First-principles data

NaGaCl₃Br in Cm, No. 8 by DFT (r2SCAN) => shortest Br nearest-neighbour distance 2.330 angstrom, longest center-to-vertex distance in the Br coordination polyhedron 2.330 angstrom
PdSBr in C2/m, No. 12 by r²SCAN+rVV10 => shortest Br nearest-neighbour distance 2.504 angstrom, longest center-to-vertex distance in the Br coordination polyhedron 2.504 angstrom
Tl₂PbBr₄ in C2/m, No. 12 by hybrid DFT (HSE06) => shortest Br nearest-neighbour distance 3.001 angstrom, longest center-to-vertex distance in the Br coordination polyhedron 3.700 angstrom
C₃H₃BrN₂O₃ in P2₁/m, No. 11 by HSE06+D3 => shortest Br nearest-neighbour distance 1.831 angstrom, longest center-to-vertex distance in the Br coordination polyhedron 1.831 angstrom